Calculated properties

C22H24S2 in No. 2, at 2 GPa by DFT (LDA) (remark: doubtful: the result may owe much to the strain of another method's geometry) -> mean electron mass 3.91 m_e